Computed values

According to CCSD(T)//ωB97X-D3(BJ), the gas-phase dissociative electron attachment e⁻ + GaMe2(SH) → GaMe2 + SH⁻ (remark: not checked against measurements) has a thermochemical threshold at 0 K of 1.60 eV.
According to r²SCAN+rVV10, GaN:Mg,Hf (8.33 and 8.33 cat%, respectively), layered hexagonal structure with the layers fixed flat (no applied stress, one SQS realization with cell contents Ga$_{40}$Mg$_4$Hf$_4$N$_{48}$) has an effective number of nearest neighbors of N of 3.8 and a d$_{mean}$(N), bond length of 1.976 angstrom.
According to DD-r²SCAN, N-site Ge in AlN (spin magnetic moments of 2 and 1 μB in charge states +1 and 0, respectively) (remark: such values missed their lab check) has a Franck–Condon shift d$_{FC}$ in charge state +1, from the geometry of charge state 0 of 0.78 eV, a Huang–Rhys factor on the q = +1 potential energy surface, starting from the q = 0 structure of 16, an effective phonon energy ħΩ in charge state +1, along the +1/0 configuration coordinate of 41 meV, a Franck–Condon shift d$_{FC}$ in charge state 0, from the geometry of charge state +1 of 0.85 eV, a Huang–Rhys factor on the q = 0 potential energy surface, starting from the q = +1 structure of 16 and an effective phonon energy ħΩ in charge state 0, along the +1/0 configuration coordinate of 47 meV.
According to DFT (PBEsol), an uncharged 180° domain wall in an NbOI2-type monolayer of NbOI2 (at +2% strain along the metal-oxygen chain axis with the other axis held, started within a pair of chains, two walls per 4 cells) (remark: not checked against measurements; the wall may be at a saddle, and functionals differ widely) has a domain wall energy (negative if stripe domains are favored) of 0.85 meV/Å, a wall width (from the steepest gradient between rows) of 3.2 Å and a ratio of the peak polar displacement between domain walls to that of the monodomain layer of 1.
At the r²SCAN+rVV10 level, Li/Si co-substituted wurtzite GaN with cation-site fractions of 8.33% Li and 16.7% Si (no applied stress, one SQS realization with cell contents Ga$_{36}$Si$_8$Li$_4$N$_{48}$) (remark: not checked against measurements) shows an a-axis length of 3.136 angstrom and a cell length c of 5.105 angstrom.
According to HSE06 + transition-state theory with a kT/h prefactor, a-HfO$_2$/a-InGa$_3$Zn$_2$O$_8$ interface with a nearby oxygen vacancy (2.6 Å into the amorphous InGa3Zn2O8 from interface 2, total charge +2, reaction: H in the O vacancy + H on a nearby anion → the vacancy + H2) (remark: one path at one site in one model; the reactants have a lower arrangement; not checked against measurements) has a log₁₀ of the forward reaction rate (s⁻¹) including zero-point energy at 125 °C of 7.0 and a log₁₀ of the forward reaction rate (s⁻¹) including zero-point energy at 400 °C of 9.6.
At the r²SCAN-D4//ωB97X-D3(BJ) level, the gas-phase reaction TaBr$_5$ + N$_2$H$_4$ → Ta(NH$_2$NH)Br$_4$ + HBr (remark: the same calculation in ωB97M-V missed its lab check on transition metals' reaction enthalpies) shows an enthalpy of reaction at 298 K of -29.0 kJ/mol.
At the PBEsol on HSE06 geometries level, a defect pair of Hf-site In and a vacant O site in m-HfO$_2$ (charge +2, spin 1/2, on the O site with 3 Hf at a mean 2.08 Å, about C1 symmetry, nucleus: Hf with 7 O at 2.06 to 2.24 Å, 3.38 Å from the atom with the most spin) (remark: the isotropic part lacks core polarization) shows an A$_{iso}$(¹⁷⁷Hf) of -2.53 MHz and an axial part (A∥ − A$_{iso}$)/2 of the ¹⁷⁷Hf hyperfine tensor of -0.11 MHz.
According to DFT (r2SCAN), a Ga atom (bonded to 5 O; 3.74 Å from the defect) at an O vacancy (charge 0; the missing O was bonded to 1 Ga and 3 Zn; nearest metals Zn at 1.5 Å, Ga at 1.7 Å, Zn at 1.8 Å, Zn at 2.5 Å and Ga at 3.3 Å) in amorphous Ga-Zn mixed oxide with a molar Ga-to-Zn ratio of 1:1 (remark: not checked against measurements; a learned potential made the glass; with the core hole its sign may differ) has an initial-state Ga 1s core-level binding energy shift relative to the Ga average in the defect-free film of 0.14 eV and a ΔE$_B$(Ga 1s, initial state) with respect to the same site in the defect-free cell of 0.04 eV.
According to r²SCAN with HSE06 band edges, W at an interstitial site in zinc-blende AlP (remark: a lower state may be missing; such peaks were too low in GaN) has a PL peak position for radiative hole capture by the 0 charge state of 1.15 eV.
According to transition-state theory on ωB97M-V//r²SCAN+rVV10, SiH4 adsorbed on dimerized (100) face of Si$_{0.5}$Ge$_{0.5}$ (2×1 reconstruction, every dimer atom singly H-terminated) (slab cell with a surface area of 1.22 nm²) (remark: not checked against measurements; one random arrangement of the alloy) has an Arrhenius desorption activation energy of the intact molecule at 250 °C of 0.17 eV, a decadic logarithm of the molecular desorption rate constant in s⁻¹ at 150 °C of 11.7, a decadic logarithm of the molecular desorption rate constant in s⁻¹ at 250 °C of 12.1, a decadic logarithm of the molecular desorption rate constant in s⁻¹ at 350 °C of 12.4 and a decadic logarithm of the molecular desorption rate constant in s⁻¹ at 450 °C of 12.5.
According to hybrid DFT (HSE06), an adatom of O on free-standing puckered monolayer SnSe (remark: the same atoms are lower as another defect; one charge is never the lowest in HSE06 (negative U); an unsure charge correction; such values missed their lab check) has a (−/2−) defect level above the top of the valence band of 0.69 eV, a (−/2−) defect level below the bottom of the conduction band of 0.91 eV and a (-1/-2) charge transition level relative to the vacuum level of -4.08 eV.
According to DD-PBE0 on HSE06 geometries, a defect pair of a vacant B site and H at an interstitial site in h-BN (at the measured lattice, charge -1, spin 1/2, about C2v symmetry, nucleus: B with 3 N at 1.39 to 1.47 Å, 1.39 Å from the atom with the most spin, mean of 2 alike) has an isotropic component of the boron-11 hyperfine interaction of -9.46 MHz, a b(¹¹B) (A∥ = a + 2b) of 3.24 MHz, a boron-11 quadrupole coupling constant (QCC) of 3.62 MHz and a Voronoi atomic spin population ρ of -0.005 electrons.
At the ωB97M-V//ωB97X-D3(BJ) level, the ionizing collision of an electron with a free TiHCl$_3$ molecule producing TiHCl$_2$ + Cl⁺ + 2e (remark: not checked against measurements) shows a thermochemical threshold at 0 K of 16.98 eV.
At the RPBE on r²SCAN geometries level, slip by 1/2[1$\bar{1}$0] on the (110) plane in HfC (space group #225) (remark: not checked against measurements) shows an unstable stacking energy, atoms relaxed only perpendicular to the fault plane of 2121 mJ/m².
At the DFT (r2SCAN) level, a Si dangling bond (backed by two Si and one Ge) near the interface of nitrided SiO2 on Si0.75Ge0.25(110) strained to Si (1.0 Å into the Si0.75Ge0.25 from interface 2) (remark: one site in one model; shallow levels aren't counted) shows a most stable defect charge state with the Fermi energy at the valence-band maximum of Si$_{0.75}$Ge$_{0.25}$ of 0.00 e and a thermodynamically stable charge state at E$_F$ = E$_{CBM}$ in Si$_{0.75}$Ge$_{0.25}$ of -1 e.